First-principles data

compound	symmetry	case	method	remark	result
amorphous-phase MgAl2O4	-	reaction Mg-O + HF → Mg-F + H-O of one molecule with one Mg-O bond, lowest found in a search over such bonds	rev-vdW-DF2 on r2SCAN+rVV10 geometries	the same calculation in r2SCAN+rVV10 missed its lab check on reaction energies; a learned potential made the glass; the search is unsure in glasses with a metal; the attacked bond doesn't fully break; includes a lasting rearrangement of the glass	overall reaction energy from the free gas molecule and guest-free glass to the product (negative if downhill) -1.65 eV
bixbyite In2O3	#206	complex of a Hf dopant on an In site and an interstitial F atom, charge +1, spin 1/2, on the In site with 6 O at a mean 2.19 Å, about C1 symmetry, nucleus: O with 1 Hf at 2.15 Å and 3 In at 2.19 to 2.22 Å, 2.58 Å from the atom with the most spin	HSE	a lower, rearranged state exists	isotropic part of the ¹⁷O hyperfine tensor -6.68 MHz; anisotropic ¹⁷O hyperfine coupling constant b (A∥ = a + 2b) -7.19 MHz; ¹⁷O quadrupolar coupling constant CQ -1.15 MHz; asymmetry parameter η 0.81; atomic spin population (Voronoi partitioning) 0.037 electrons; s-orbital spin population in the atom's PAW sphere 0.001 electrons
α-cristobalite SiO2(101) with a single-silanol density of 4.9 nm⁻²	-	band of the Si-O stretch of OH bonded to Si (mixed with the bend of OH bonded to Si; motion of the slab's own bonds; 8 modes per cell) at the reacting site before the step O-H* + MoCl5 → O-MoCl4* + HCl, 1.6 nm² cell	rev-vdW-DF2	-	average interatomic distance in the bonds that stretch 1.644 angstrom
the reaction MoO2Br2(g) + 9 SiH2I2(g) → MoSi2(s) + 2 SiI3OH(g) + 4 SiHI3(g) + SiBr2(g) + 6 H2(g)	-	-	rev-vdW-DF2	this method missed its lab check, putting depositions too far uphill	reaction energy without zero-point or thermal corrections -3.07 eV; reaction free energy ΔG(T = 200 °C, pi = 1 bar for each gas) -4.23 eV; reaction free energy ΔG(T = 300 °C, pi = 1 bar for each gas) -4.47 eV; reaction free energy ΔG(T = 400 °C, pi = 1 bar for each gas) -4.73 eV
Br-covered Rh(100) at a coverage of 13.9 Br atoms/nm², starting from the clean surface	-	reaction 1/2 Br2(g) → Br(surface), 1.15 nm² cell	r2SCAN+rVV10	this method missed its lab check; a rebuilt layer, which a real surface needn't reach; its electronic state is in doubt	average reaction energy from zero to this coverage -1.50 eV; average reaction energy from 10.5 per nm² to this coverage -0.58 eV
α-GaN	-	complex of a Fe dopant on a Ga site and an In dopant on a Ga site, net spin 5 μB at charge 0 and 4 μB at charge -1, in a metastable form at charge -1	HSE	such barriers missed their lab check, and real ones can be far lower	height of the crossing point above the initial-state minimum in the configuration coordinate diagram, electron capture at q = 0 0.00 eV; nonradiative electron capture barrier in the Marcus approximation, charge state 0 before capture 0.00 eV; Eb,p (classical, CC diagram, q = -1 before capture) 2.24 eV; hole capture barrier from Marcus theory (initial charge state -1) 2.26 eV
3C-SiC	F-43m	Y on Si's site, neutral, 1 unpaired electron, 1e20 defects/cm³	r2SCAN + T-matrix and Boltzmann transport	this method missed its lab check; leaves out scattering by the defect's spin or reorientation; may not be converged in the phonon mesh	κph at room temperature for a 20 nm phonon-boundary scattering length 29.7 W m-1 K-1; κph at room temperature for a 100 nm phonon-boundary scattering length 62.8 W m-1 K-1; κph at room temperature for a 1000 nm phonon-boundary scattering length 95.1 W m-1 K-1
AlN (wurtzite), Ga content 8.33% and Lu content 8.33% of cation sites	-	stress-free, one quasi-random Al40Ga4Lu4N48 cell, uniform polarization reversal through the layered hexagonal structure	r2SCAN+rVV10	not checked against measurements	polarization switching barrier 235.4 meV per formula unit; energy of the polarization-reversed state with respect to the starting state, for a fixed dopant arrangement 2.0 meV per formula unit; spontaneous polarisation along c, taken as half the switched charge 129.3 μC/cm²